Calculated properties

formula & functional & remark & result \\
\hline
Co$_{65}$Fe$_{25}$B$_{10}$ amorphous alloy & r²SCAN & a learned potential made the glass & density ρ 8.304 g/cm³; mean coordination number ⟨r⟩ 12.5; bond length averaged over all bonds 2.486 angstrom; energy of formation 0.0454 eV/atom \\
amorphous 57.5La$_2$O$_3$-29.9SiO$_2$-12.6HfO$_2$ (mol%) & r²SCAN+rVV10 & a learned potential made the glass & density ρ 5.949 g/cm³; E 87.8 GPa; average cation CN 6.21; bond length averaged over all bonds 2.352 angstrom; energy of formation -3.63 eV/atom \\
amorphous As30Si30Se40 & r²SCAN+rVV10 & a learned potential made the glass & density ρ 3.603 g/cm³; E 21.2 GPa; mean coordination number ⟨r⟩ 2.90; bond length averaged over all bonds 2.361 angstrom; energy of formation -0.188 eV/atom \\
amorphous 61.3Ta$_2$O$_5$-22.6TiO$_2$-16.1SiO$_2$ (mol%) & r²SCAN+rVV10 & a learned potential made the glass & density ρ 6.700 g/cm³; E 87.8 GPa; average cation CN 5.38; bond length averaged over all bonds 1.921 angstrom; energy of formation -3.04 eV/atom \\
a-Ge$_{45}$Sb$_{21}$Te$_{34}$ & r²SCAN+rVV10 & a learned potential made the glass & density ρ 5.645 g/cm³; E 34.1 GPa; mean coordination number ⟨r⟩ 3.22; bond length averaged over all bonds 2.694 angstrom; energy of formation 0.102 eV/atom \\
amorphous 71HfO$_2$-25.2Nb$_2$O$_5$-3.9La$_2$O$_3$ (mol%) & r²SCAN+rVV10 & a learned potential made the glass & density ρ 7.299 g/cm³; E 121 GPa; average cation CN 6.25; bond length averaged over all bonds 2.091 angstrom; energy of formation -3.37 eV/atom \\
amorphous 65.3In$_2$O$_3$-24.8HfO$_2$-9.9SnO$_2$ (mol%) & r²SCAN+rVV10 & a learned potential made the glass & density ρ 7.297 g/cm³; E 117 GPa; average cation CN 5.83; bond length averaged over all bonds 2.152 angstrom; energy of formation -2.10 eV/atom \\
amorphous 27.8Ta$_2$O$_5$-38.9HfO$_2$-11.1Al$_2$O$_3$-22.2ZrO$_2$ (mol%) & r²SCAN+rVV10 & a learned potential made the glass & density ρ 7.349 g/cm³; E 126 GPa; average cation CN 5.87; bond length averaged over all bonds 2.023 angstrom; energy of formation -3.33 eV/atom \\
amorphous 56Al$_2$O$_3$-28Sc$_2$O$_3$-16La$_2$O$_3$ (mol%) & r²SCAN+rVV10 & a learned potential made the glass & density ρ 4.018 g/cm³; E 115 GPa; average cation CN 5.32; bond length averaged over all bonds 2.058 angstrom; energy of formation -3.48 eV/atom \\
a-Si$_{0.49}$Hf$_{0.31}$Al$_{0.2}$O$_{1.267}$N$_{0.422}$ & r²SCAN+rVV10 & a learned potential made the glass & density ρ 5.050 g/cm³; E 133 GPa; average cation CN 4.69; bond length averaged over all bonds 1.876 angstrom; energy of formation -2.70 eV/atom \\
amorphous Si65Y18Ca17 oxynitride with 47% N & r²SCAN+rVV10 & a learned potential made the glass & density ρ 3.335 g/cm³; E 121 GPa; average cation CN 4.86; bond length averaged over all bonds 2.028 angstrom; energy of formation -2.29 eV/atom \\
amorphous 68.1SnO$_2$-25.5ZnO-6.4Al$_2$O$_3$ (mol%) & r²SCAN+rVV10 & a learned potential made the glass & density ρ 6.021 g/cm³; E 121 GPa; average cation CN 5.40; bond length averaged over all bonds 2.026 angstrom; energy of formation -1.87 eV/atom \\
amorphous 87SnO$_2$-13Al$_2$O$_3$ (mol%) & r²SCAN+rVV10 & a learned potential made the glass & density ρ 6.008 g/cm³; E 139 GPa; average cation CN 5.66; bond length averaged over all bonds 2.024 angstrom; energy of formation -2.02 eV/atom \\
Fe$_{72}$B$_{16}$Hf$_{12}$ amorphous alloy & r²SCAN & a learned potential made the glass & density ρ 8.834 g/cm³; mean coordination number ⟨r⟩ 12.1; bond length averaged over all bonds 2.558 angstrom; energy of formation -0.00564 eV/atom \\
amorphous 40WO$_3$-22PbO-38TeO$_2$ (mol%) & r²SCAN+rVV10 & a learned potential made the glass & density ρ 6.542 g/cm³; E 39.5 GPa; average cation CN 5.01; bond length averaged over all bonds 2.092 angstrom; energy of formation -1.74 eV/atom \\
amorphous 93HfO$_2$-7La$_2$O$_3$ (mol%) & r²SCAN+rVV10 & a learned potential made the glass & density ρ 9.085 g/cm³; E 138 GPa; average cation CN 6.63; bond length averaged over all bonds 2.171 angstrom; energy of formation -3.76 eV/atom \\